- gaseous IrF6, name: iridium hexafluoride: B2GP-PLYP-D3(BJ)//ωB97X-D3(BJ) (remark: the doublet is spin-contaminated, so the true gap may differ much) electronic energy of the doublet relative to the quartet 0.51 eV